Calculated properties

DFT-r2SCAN gives CaY12Ni6 (Im-3) a site-averaged Ca spin moment (incl. induced contributions) of 1.1 μB.

r2SCAN+U predicts that TlCoS2O8 (C2/m) has a site-averaged Co spin moment (incl. induced contributions) of 4 μB.

r2SCAN+U predicts that FeAgCsF6 (Pnma) has a site-averaged Ag spin moment (incl. induced contributions) of 1 μB and a site-averaged Fe spin moment (incl. induced contributions) of 5 μB.

r2SCAN+U gives RbVO(PO4) (P212121) a site-averaged V spin moment (incl. induced contributions) of 1 μB.

DFT-r2SCAN predicts that Ti2RhSr3O9 (P4/mmm) has a site-averaged Rh spin moment (incl. induced contributions) of 1.11 μB.

DFT-r2SCAN predicts that TaCoIrAl (F-43m) has a site-averaged Co spin moment (incl. induced contributions) of 2 μB.

r2SCAN+U gives WSr2Na3O6 (C2/m) a site-averaged W spin moment (incl. induced contributions) of 1 μB.

DFT-r2SCAN gives Ti4Co2Pt3 (P-3m1) a site-averaged Co spin moment (incl. induced contributions) of 1.86 μB.

DFT-r2SCAN predicts that ReTmBa2O6 (Fm-3m) has a site-averaged Re spin moment (incl. induced contributions) of 1.98 μB.

DFT-r2SCAN gives IrCaO3 (R-3c) a site-averaged Ir spin moment (incl. induced contributions) of 0.99 μB.

r2SCAN+U gives ZnVO(SeO3)2 (P21/c) a site-averaged V spin moment (incl. induced contributions) of 1 μB.

r2SCAN+rVV10 predicts that MoCuCs2S4 (Fddd) has a site-averaged Mo spin moment (incl. induced contributions) of 1 μB.